Simulation summary

[LC-ωPBE-D3(BJ)/SMD//B3LYP-D4] Si-O bond breaking by F⁻(aq) in SiO₂ modeled as a Si(OH)₃-OSi(OH)₃ cluster, microsolvated by 3 extra waters, 1 mol/L etchant, associative route (remark: this method missed its lab check): largest free energy barrier at 25 °C measured from the reactants or any preceding minimum = 63.0 kJ mol⁻¹, common logarithm of the transition-state theory (TST) rate per bond per second in 1 molar etchant at 25 °C = 1.8